1. tetragonal Ba-Hf-Zn compound BaHfZn2 [No. 123]: r²SCAN wavenumber of the lowest-lying optical phonon at the Brillouin zone centre (negative if imaginary) 63.60 1/cm
2. CdZn3S4 [P3m1], +2.4% uniaxial strain along [0001]: GGA-PBE wavenumber of the lowest-lying optical phonon at the Brillouin zone centre (negative if imaginary) 44.12 1/cm, direction-averaged optical dielectric constant 6.030
3. monoclinic zirconium platinum nickel silicide Zr2PtNiSi4 [No. 6]: GGA-PBE wavenumber of the lowest-lying optical phonon at the Brillouin zone centre (negative if imaginary) 79.30 1/cm
4. RuSe2 [Pa-3]: optB88-vdW wavenumber of the lowest-lying optical phonon at the Brillouin zone centre (negative if imaginary) 130.9 1/cm